Simulation summary

rev-vdW-DF2 gives CH3CH2CH2C adsorbed on Ni/Si-terminated NiSi(010) (axes b < a < c) (remark: this method missed its lab check) a formation energy relative to CH₄(g) and H₂(g) of 2.51 eV.
HSE06 gives interstitial O in amorphous In-Ga-Zn oxide (In:Ga:Zn = 1:4:1) (at a site where it rests at charge 0 as a peroxide ion, with O bonded to In at 2.19 Å, In at 2.19 Å, and O bonded to Ga at 1.87 Å, In at 2.27 Å, Fermi level at the conduction band minimum, against ½O2) (remark: a learned potential made the glass; not checked against measurements, and a related check on crystals missed; one site in one model; includes a lasting rearrangement of the glass) a ΔEf (charge -2) of -2.36 eV.
DD-PBE0 predicts that an interstitial O2 molecule in amorphous InGaZnO4 (at a site beside a void where it rests at charge 0 as a triplet O2 molecule, with O bonded to no metal, and O bonded to no metal, Fermi level at the conduction band minimum, against O2 gas) (remark: a learned potential made the glass; not checked against measurements, and a related check on crystals missed; without dispersion; one site in one model; includes a lasting rearrangement of the glass) has a ΔEf (charge 0) of 1.17 eV.
RPBE//rev-vdW-DF2 predicts that AlH(acac) adsorbed on Al/Ir-terminated IrAl(110) (acac: acetylacetonate) (remark: the same calculation in rev-vdW-DF2 missed its lab check; a bond is so stretched that an adsorbate may be little more than its pieces) has a formation energy w.r.t. Al(s) + CH₄(g) + H₂O(g) + H₂(g) of 2.72 eV.